## K2MgZnP2 (space group Ibam)
r2SCAN+rVV10 results
crystal density: 2.74 g/cc
energy relative to competing phases: 24 meV/atom
cohesion energy: 2.75 eV atom⁻¹

## rhombohedral NaAsF6
DFT-r2SCAN results
crystal density: 3.21 g/cc

## hexagonal LaCl3
r2SCAN+rVV10 results
crystal density: 3.87 g/cc
energy relative to competing phases: -456 meV/atom
cohesion energy: 4.91 eV atom⁻¹
experiment: density = 3.8 g/cm³, cohesive energy = 4.84 eV per atom (heats of formation)

## PaPt2 (space group I4/mmm)
DFT-r2SCAN results
crystal density: 17.43 g/cc
energy relative to competing phases: -71 meV/atom
cohesion energy: 7.07 eV atom⁻¹
density of states at the Fermi energy: 0.69 per eV per atom

## SrCa(TeO3)2 (space group P21/c)
DFT-r2SCAN results
crystal density: 4.90 g/cc
energy relative to competing phases: 32 meV/atom

## tetragonal RbMnSb (space group No. 129)
DFT-r2SCAN results
crystal density: 4.55 g/cc
energy relative to competing phases: -147 meV/atom
cohesion energy: 2.71 eV atom⁻¹

## rhombohedral PbTeO3 (space group No. 161)
DFT-r2SCAN results
crystal density: 7.09 g/cc
energy relative to competing phases: 92 meV/atom
cohesion energy: 3.85 eV atom⁻¹
experiment: PbTeO3 (plumbotellurite, α, orthorhombic): density = 7.2 g/cm³

## tetragonal ThSnSe (space group No. 129)
DFT-r2SCAN results
crystal density: 8.92 g/cc
energy relative to competing phases: -95 meV/atom
cohesion energy: 5.31 eV atom⁻¹
density of states at the Fermi energy: 0.22 per eV per atom

## orthorhombic TiBe (space group No. 63)
DFT-r2SCAN results
crystal density: 3.64 g/cc
cohesion energy: 4.33 eV atom⁻¹
density of states at the Fermi energy: 0.68 per eV per atom

## NaBaAlF6 (space group F-43m)
DFT-r2SCAN results
crystal density: 3.84 g/cc
energy relative to competing phases: 34 meV/atom
cohesion energy: 5.14 eV atom⁻¹

## TbNiPdP2 (space group I-4m2)
DFT-r2SCAN results
crystal density: 8.40 g/cc
energy relative to competing phases: 66 meV/atom
density of states at the Fermi energy: 0.27 per eV per atom

## tetragonal Sr2PtBi (space group No. 139)
r2SCAN+rVV10 results
crystal density: 8.23 g/cc
cohesion energy: 3.93 eV atom⁻¹

## Ba3VPt4 (space group I-43m)
DFT-r2SCAN results
crystal density: 9.77 g/cc
energy relative to competing phases: 371 meV/atom
cohesion energy: 4.66 eV atom⁻¹
density of states at the Fermi energy: 0.38 per eV per atom

## monoclinic PdBrF (space group No. 4)
rev-vdW-DF2 results
crystal density: 5.57 g/cc
energy relative to competing phases: 11 meV/atom

## YAu2Sn (space group Fm-3m)
DFT-PBE results
crystal density: 11.38 g/cc
energy relative to competing phases: 15 meV/atom
cohesion energy: 4.06 eV atom⁻¹
density of states at the Fermi energy: 0.34 per eV per atom

## PICl6 (space group P-421m)
r2SCAN+D4 results
crystal density: 2.49 g/cc
energy relative to competing phases: -23 meV/atom
experiment: density = 2.53 g/cm³ (tetragonal, single crystal, X-ray density from lattice constants, X-ray diffraction)

## cubic PaCo2 (space group No. 227)
DFT-r2SCAN results
crystal density: 13.72 g/cc
energy relative to competing phases: 36 meV/atom
cohesion energy: 5.47 eV atom⁻¹
density of states at the Fermi energy: 0.67 per eV per atom

## triclinic RbSbBrF3 (space group No. 2)
DFT-r2SCAN results
crystal density: 4.23 g/cc
energy relative to competing phases: -13 meV/atom
cohesion energy: 3.58 eV atom⁻¹
experiment: density = 4.23 g/cm³ (triclinic, single crystal, measured density)

## tetragonal HoMgSn (space group No. 139)
DFT-r2SCAN results
crystal density: 6.79 g/cc
energy relative to competing phases: -67 meV/atom
density of states at the Fermi energy: 0.31 per eV per atom

## orthorhombic BiScO3 (space group No. 62)
DFT-r2SCAN results
crystal density: 7.67 g/cc
energy relative to competing phases: 36 meV/atom
cohesion energy: 5.50 eV atom⁻¹

## cubic ScTiAl6 (space group No. 225)
DFT-r2SCAN results
crystal density: 3.26 g/cc
energy relative to competing phases: 25 meV/atom
cohesion energy: 4.22 eV atom⁻¹
density of states at the Fermi energy: 0.33 per eV per atom

## LaIr3In2 (space group P6/mmm)
DFT-r2SCAN results
crystal density: 13.04 g/cc
energy relative to competing phases: 145 meV/atom
cohesion energy: 5.40 eV atom⁻¹
density of states at the Fermi energy: 0.72 per eV per atom

## monoclinic SnWO4 (space group No. 14)
DFT-r2SCAN results
crystal density: 6.94 g/cc
energy relative to competing phases: 26 meV/atom
cohesion energy: 5.76 eV atom⁻¹

## Be4Al3B4 (space group I4/mmm)
DFT-PBEsol results
crystal density: 2.77 g/cc
density of states at the Fermi energy: 0.15 per eV per atom